{"formula": "AlGa2AsSb2", "sg": "Pm", "case": "Mg atom occupying a Ga lattice site (site 1 of 4), 1 in every 8 substituted", "xc": "HSE06", "ΔE_sub [eV]": 0.80}
{"formula": "Bi4AgCuPt2", "sg": "P2/m", "xc": "r2SCAN", "crystallographic density D_x [g/cm3]": 12.37, "average nearest-neighbour interatomic distance [Å]": 2.789, "mean separation ⟨d⟩ between silver and its 8 closest neighbors [Å]": 2.940, "mean separation ⟨d⟩ between copper and its 8 closest neighbors [Å]": 2.887}
{"formula": "In3AuSr3Ge2", "sg": "P-62m", "case": "(10-10) slab, d_slab = 19.6 Å", "xc": "r2SCAN", "mean density of states in a window of roughly ±0.2 eV centred on E_F [states/eV per atom]": 0.320}
{"formula": "Cu8Ir", "sg": "I4/mmm", "case": "(100) slab, d_slab = 7.6 Å", "xc": "PBEsol", "surface energy per unit area [J m⁻²]": 1.89}
{"formula": "PdPtSc2", "sg": "P4/mmm", "case": "Lu atom occupying a Sc lattice site, 1 in every 16 substituted", "xc": "MS0", "mean density of states in a window of roughly ±0.4 eV centred on E_F [states/eV per atom]": 0.557}
{"formula": "Mo4SSeTe6", "sg": "Cm", "case": "neutral Te on the Mo site (site 3 of 4), 24-site supercell, all Δμ = 0 relative to the elemental phases", "xc": "LDA", "remark": "doubtful: it includes the strain energy of another functional's geometry", "formation energy [eV]": 3.11}
{"formula": "B2 RuTi", "sg": "Pm-3m", "case": "Nb atom occupying a Ru lattice site, 6.25% Nb doping", "xc": "optPBE-vdW", "mean density of states in a window of roughly ±0.4 eV centred on E_F [states/eV per atom]": 0.438}
{"formula": "CrTi3N4", "sg": "R-3m", "xc": "PET-OMat-S (machine-learned potential)", "minimum optical phonon frequency ω_min at the Γ point (imaginary modes negative) [cm⁻¹]": 110.1}
{"formula": "SrO4Cl2", "sg": "Ccce", "case": "sheet, 1 layer", "xc": "PBEsol+D3", "electron affinity χ [eV]": 2.25}
{"formula": "NiPd3Se8", "sg": "C2/m", "case": "2D slab, N = 2 layers", "xc": "r2SCAN-L", "mean density of states in a window of roughly ±0.2 eV centred on E_F [states/eV per atom]": 0.440}
{"formula": "Sn4CdTe5", "sg": "I4/mmm", "case": "(110) slab, d_slab = 9.4 Å", "xc": "r2SCAN+SOC", "remark": "doubtful: it includes the strain energy of another functional's geometry", "surface energy per unit area [J m⁻²]": 0.23}
{"formula": "Mo4Ti2Si5", "sg": "C2/c", "case": "neutral Ti on the Si site (next to 4 Mo, 2 Si and 4 Ti), 44-atom host supercell", "xc": "r2SCAN", "mean outward NN displacement Δr around the defect [Å]": 0.051, "greatest distance moved by any host atom [Å]": 0.071}
{"formula": "Ti8Si", "sg": "I4/mmm", "xc": "TM", "remark": "doubtful: it includes the strain energy of another functional's geometry", "heat of formation [eV per atom]": -0.20}
{"formula": "Hg2Mg2Te3Se", "sg": "Pm", "xc": "LDA", "remark": "doubtful: it includes the strain energy of another functional's geometry", "heat of formation [eV per atom]": -0.55}
{"formula": "WNi3", "sg": "P63/mmc", "case": "(0001) surface, 6.3 Å film", "xc": "LDA", "workfunction [eV]": 5.18}
{"formula": "silicon monotelluride (SiTe)", "sg": "R-3m", "case": "2D slab, N = 3 layers", "experiment": "bulk SiTe (amorphous): optical gap 1.24 eV (mobility edge to mobility edge transition, pump-probe reflectivity)", "xc": "HISS", "computed electronic band gap [eV]": 0.00}